DFT results

With transition-state theory on HSE06-D3(BJ)//r²SCAN+rVV10, we obtain for the reaction MoOCl3* + H2 → MoHCl3(OH)* on a-SiO2 (4.1 OH/nm²) bearing O-MoOCl3* from O-H* + MoOCl4 → O-MoOCl3* + HCl (1.45 nm² cell, gas at 10 Pa) (remark: not checked against measurements; one patch of a glass that a learned potential made; the product can fall back, so it assumes a further step that takes 1 s; the slab has a lower form; with estimated vibrations) a log10 of the site-normalized net reaction rate in s⁻¹ at 150 °C, with competing channels neglected of -24.0, a log10 of the site-normalized net reaction rate in s⁻¹ at 250 °C, with competing channels neglected of -21.3, a log10 of the site-normalized net reaction rate in s⁻¹ at 350 °C, with competing channels neglected of -19.7 and a log10 of the site-normalized net reaction rate in s⁻¹ at 450 °C, with competing channels neglected of -18.6.